Crystal; Symmetry; System; Theory; Remark; Result
CuGaSeTe; Cc; self-trapped hole polaron; r²SCAN+rVV10; no self-trapped carrier was found; trapping energy E_trap 0.00 eV
alpha-aluminum oxide; R-3c; Zr replacing Al complexed with La replacing Al (Zr_Al–La_Al); PBE0; -; "(+3/+2) CTL above the VBM 0.45 eV; (+2/+1) CTL above the VBM 0.85 eV; (+1/0) CTL above the VBM 6.51 eV; (0/-1) CTL above the VBM 7.40 eV"
CdHg2S4Zn; I-42m; antisite Cd on the Zn sublattice (Cd_Zn), at the allowed chemical potentials that minimize its formation energy; r²SCAN with HSE06 band edges; -; ΔHf (EF = E_VBM + Eg/2) 0.08 eV
CoNa6S4 (10-10); P6_3mc; Na termination above 2 Na, from the bulk band edges; HSE06 hybrid DFT; -; valence band maximum below the vacuum level 4.06 eV
GexPb1−xSe (x = 0.938); Pnma; random-alloy phase; r²SCAN+rVV10; -; "average Ge–Se bond length 2.56 Å; average Pb–Se bond length 2.86 Å"
Ti3ZnC; Pm-3m; (111) surface, ending in Ti3Zn over C and, on the other side, ending in C over Ti3Zn; r2SCAN meta-GGA; -; "average surface energy 2.77 J m-2; average isotropic surface stress (positive = tensile) 1.6 N/m"
B2V3 (201); P4/mbm; B termination above V; r2SCAN meta-GGA; -; direction-averaged surface stress (tensile positive) 3.4 N/m
Ruddlesden–Popper Co3La4O10 (010); P2_1/c; a half-occupied layer of O termination above O, pattern: 2 of 2 that end so; r2SCAN meta-GGA; -; O surface-atom displacement along the outward normal, referenced to the slab center -0.28 Å
baghdadite (Ca3O9Si2Zr); -; La replacing Ca (La_Ca), at (0.12, 0.17, 0.09), Wyckoff 4e, for the growth condition that minimizes the defect's E_f; r²SCAN with HSE06 band edges; -; "energy of formation for net charge +1 with the electron chemical potential at the VBM -3.96 eV; energy of formation for net charge 0 with the electron chemical potential at the VBM 1.48 eV; energy of formation for net charge -1 with the electron chemical potential at the VBM 7.18 eV; energy of formation for net charge -2 with the electron chemical potential at the VBM 13.32 eV; energy of formation for net charge -3 with the electron chemical potential at the VBM 19.94 eV"
Bi10O24Se3; C2; O interstitial (O_i), host decomposition products as atomic reservoirs; r²SCAN with HSE06 band edges; further charges may be stable; ΔHf (EF = E_VBM + Eg/2) 0.46 eV
AlAsSZn; R3m; N replacing S (N_S); r²SCAN with HSE06 band edges; -; "(0/-1) CTL above the VBM 0.08 eV; (0/-1) CTL below the CBM 2.19 eV"
W0.5Mo0.5S2; P63/mmc; random alloy; r²SCAN+rVV10; -; volume per atom 18.1 Å3/atom
SeTeTi; P2/m; -; r²SCAN+rVV10; -; "overall nucleus-to-nucleus thickness of the 2D sheet 3.60 Å; centre-to-centre layer separation in the crystal 6.50 Å; distance of closest approach between atoms of different layers 3.78 Å"
NaO4TiY (211); Pbcm; Na2O termination above 2 O, from the bulk band edges; HSE06 hybrid DFT; -; conduction band minimum below the vacuum level 2.81 eV
Tb2RuB6; Pbam; (010) surface, ending in B over B; r2SCAN meta-GGA; -; E_vac − EF 4.57 eV
Ag5Ba2LaS6 (010); C2/m; Ag5Ba2LaS6 termination above Ag5Ba2LaS6; r2SCAN meta-GGA; -; "Ba surface-atom displacement along the outward normal, referenced to the slab center -0.17 Å; La surface-atom displacement along the outward normal, referenced to the slab center -0.24 Å"